Crystal; Space group; Case; Theory; Remark; Result
cesium palladium gold oxide (Cs2PdAuO4); Amm2; (010) face, slab thickness = 7.8 Å; r2SCAN+D3(BJ); -; WF 3.78 eV
sodium triniobate; Ibam; Ti_Nb defect (8-fold site), 1/6 substitution; GGA-PBEsol; -; ΔE_sub 1.79 eV
VW5Mo6; Immm; (001) surface, 13.3 Å film; r2SCAN meta-GGA; -; "mean nearest-neighbour distance 2.667 Å; slab thickness between the outermost nuclei 11.02 Å; minimum interatomic distance 2.605 Å"
RhCu5; Cmmm; (100) surface, 5.5 Å film; vdW-DF-C09; doubtful: it includes the strain energy of another functional's geometry; specific surface energy 2.42 J/m²
intermetallic Ti5In4Al; P4/mmm; -; HSE06 hybrid DFT; -; mean density of states in a window of roughly ±0.2 eV centred on E_F 0.487 states/eV per atom
intermetallic Zr3FeCu; C2/m; (110) face, slab thickness = 9.1 Å; r2SCAN meta-GGA; -; WF 3.24 eV
yttrium scandium nitride (Y3Sc5N8); Cm; C_N defect (site 4 of 8), 1/16 substitution; GGA-PBEsol; -; ΔE_sub 4.10 eV
Ga3BN3P; P3m1; (11-20) face, slab thickness = 4.8 Å; vdW-DF2; doubtful: it includes the strain energy of another functional's geometry; specific surface energy 1.32 J/m²
intermetallic Pd9Sn2Bi; P4/mmm; Zn_Sn defect, 1/4 substitution; AM05; doubtful: the average over energy may be far from the value at the Fermi level itself, and can even change the other way; mean density of states in a window of roughly ±0.4 eV centred on E_F 0.473 states/eV per atom
magnesium cobalt arsenide (MgCoAs); Pnma; (010) face, slab thickness = 5.9 Å; r2SCAN meta-GGA; -; "mean nearest-neighbour distance 2.424 Å; slab thickness between the outermost nuclei 4.405 Å; minimum interatomic distance 2.240 Å"
monoclinic strontium cobalt tungstate; -; W_Co[0] defect, 40 atoms/cell; GGA-PBEsol; -; "average outward relaxation of the first-neighbor shell around the defect -0.068 Å; maximum atomic displacement in the host lattice 0.123 Å"
Ba4Pt4In2SnPbGe8; I4mm; -; MACE-MPA-0 (machine-learned potential); -; bulk modulus 63 GPa